First-principles data

aqueous [Hf(C3H2O4)(OH)3(H2O)]⁻ ion, distorted octahedral, singlet, ligand bound by 2 carboxyl O; ligand, in any protonation state: malonate / B3LYP-D4/C-PCM with no outer waters / smallest bond length r(Hf–O) to a ligand carboxyl group: 2.161 Å / longest bonded Hf–O(carboxy) distance: 2.166 Å / min. bond length (Hf-OH): 2.014 Å / Hf–OH bond length (max): 2.024 Å / d(Hf–OH2): 2.368 Å
aqueous [Hf(C3H2O4)(OH)4]²⁻ ion, octahedral, singlet, ligand bound by 2 carboxyl O; ligand, in any protonation state: malonate / B3LYP-D4/C-PCM with no outer waters / smallest bond length r(Hf–O) to a ligand carboxyl group: 2.201 Å / longest bonded Hf–O(carboxy) distance: 2.224 Å / min. bond length (Hf-OH): 2.039 Å / Hf–OH bond length (max): 2.081 Å